Calculations on NH3 adsorbed on Mo(110) precovered with 1.1 PhMe per nm² (supercell area of 1.75 nm²) with rev-vdW-DF2 (remark: this method missed its lab check on clean surfaces; the clean surface's cell may differ in width) yield a weakening of adsorption relative to the clean surface (positive if weaker) of 0.18 eV.